Calculated properties

compound, symmetry, case, theory, remark, result
tetragonal HfAgZn, "I4mm, No. 107", -, LDA (VWN), -, electronic DOS in a window of about ±0.2 eV centered on the Fermi energy 0.807 states/eV per atom; mean Fermi speed 4.493 10⁵ m/s
hexagonal Nb3MoN4, "P-6m2, No. 187", -, r2SCAN, -, lattice parameter a 2.954 Å; cell length c 11.12 Å
rhombohedral Pd3AuSn2Sb6, "R-3, No. 148", "(0001) surface, 11.3 Å thin film", PBEsol, -, electronic DOS in a window of about ±0.2 eV centered on the Fermi energy 0.416 states/eV per atom
rhombohedral KNa2YCl6, "R3, No. 146", -, PET-MAD-S 1.6 (machine-learned potential), -, V/N 28.2 Å^3/atom
PdCu6, P4/mmm, -, PBEsol, -, V/N 12.7 Å^3/atom
tetragonal Sc5GeTe4, "I4/m, No. 87", "(1 0 0) surface, 9.1 Å thin film", LDA, -, electronic DOS in a window of about ±0.2 eV centered on the Fermi energy 0.665 states/eV per atom
monoclinic ZrSeTe, "C2/m, No. 12", "atomically thin sheet, 2 layers thick", r2SCAN, -, ionization potential 5.11 eV
tetragonal BaFe2Si2, "I4/mmm, No. 139", "(1 0 1) surface, 11.4 Å thin film", HISS, -, electronic DOS in a window of about ±0.2 eV centered on the Fermi energy 0.273 states/eV per atom; spin polarisation in the vicinity of the Fermi level 45.88 %; max. atomic spin moment ms 2.950 μB
In3Ga3As2Sb4, P3m1, "Cd substituting for In (site 1 of 3), 1 in 9", MACE-MPA-0 (machine-learned potential), -, substitutional energy 0.23 eV
Ta4RhCo, P4/mcc, "(101) surface, 5.8 Å film", PBEsol, -, electron work function 4.33 eV
rhombohedral V6WO12, "R-3, No. 148", -, PBEsol, -, V/N 9.9 Å^3/atom
InCrS3, Cmc21, "sheet, 2 layers", rVV10, -, max. atomic spin moment ms 2.830 μB
triclinic BaMg3Ga2, "P-1, No. 2", "neutral Ba vacancy, pure-element reservoirs, 36-atom supercell", SCAN+rVV10, doubtful: it includes the strain energy of another functional's geometry, formation energy 3.46 eV
tetragonal TiCo2Cu, "P4/mmm, No. 123", "neutral Co-on-Ti antisite defect, simulation box of 32 atoms", r2SCAN, doubtful, electronic DOS in a window of about ±0.4 eV centered on the Fermi energy 0.559 states/eV per atom; spin polarisation in the vicinity of the Fermi level -54.05 %; net μ_spin per cell 12.4 μB; max. atomic spin moment ms 2.145 μB
Ca3Zn2Ga, P-3m1, "(11-20) surface, 7.7 Å film", PBEsol, -, mean NN distance 3.058 Å; height difference between the highest and lowest nuclei in the film 5.261 Å; separation of the closest pair of atoms 2.998 Å
PtNi2Cu3, P3m1, -, MACE-MPA-0 (machine-learned potential), -, V/N 12.5 Å^3/atom
monoclinic MgRuO4, "P2_1/c, No. 14", -, PBEsol+DMFT, -, calculated electronic band gap 0.00 eV
Cd3HgS4, P-43m, "Ga substituting for Hg, 1 in 4", TPSS, -, calculated largest eigenvalue gap in the neighborhood of the Fermi level 0.844 eV; calculated occupied-unoccupied gap 0.000 eV
tetragonal TiRh5Ga4, "P4/mmm, No. 123", -, PBEsol, -, V/N 13.6 Å^3/atom
rhombohedral CaBi2ZrO6, "R3, No. 146", "neutral O vacancy (4-fold site), simulation box of 30 atoms", HSE06, -, calculated largest eigenvalue gap in the neighborhood of the Fermi level 2.001 eV; calculated occupied-unoccupied gap 2.001 eV
BiSF, -, "S-site O in a sheet, 25% O substitution", r2SCAN, doubtful, conduction band minimum below the vacuum level 5.20 eV
hexagonal scandium antimonide, "P6_3/mmc, No. 194", -, HSE03, doubtful, electronic DOS in a window of about ±0.4 eV centered on the Fermi energy 0.132 states/eV per atom
CoMg4Zn4, P-6, -, r2SCAN-L, -, electronic DOS in a window of about ±0.4 eV centered on the Fermi energy 0.495 states/eV per atom
BaRuCoO5, C2/c, "(010) surface, 9.3 Å film", HSE06, doubtful, max. atomic spin moment ms 2.977 μB
tetragonal TiGa2, "I4_1/amd, No. 141", "(0 0 1) surface, 18.1 Å thin film", HSE06, -, calculated electronic band gap 0.00 eV
monoclinic CsZnBr3, "C2/m, No. 12", -, TPSS, -, calculated electronic band gap 4.15 eV
HfTi4Mo3Si8, Pmm2, "In substituting for Si (site 2 of 4), 1 in 16", HSE06, doubtful: it includes the strain energy of another functional's geometry, substitutional energy 1.22 eV
orthorhombic YMoN3, "Ama2, No. 40", "(1 0 0) surface, 11.2 Å thin film", PBEsol, -, γ_surf 1.34 J/m2
Ba5Sr4Mg, P4/mmm, -, vdW-DF-cx, -, electronic DOS in a window of about ±0.2 eV centered on the Fermi energy 1.247 states/eV per atom
tetragonal SrCo2C2, "I4/mmm, No. 139", "Co-site Mn, 1 of 10 replaced", r2SCAN, -, substitutional energy -0.16 eV
Pb8S4SeTe3, P-1, -, AM05, -, calculated largest eigenvalue gap in the neighborhood of the Fermi level 0.596 eV; calculated occupied-unoccupied gap 0.596 eV
Hf2TiCrN4, I-4m2, "(100) surface, 6.6 Å film", HSE03, -, calculated electronic band gap 0.00 eV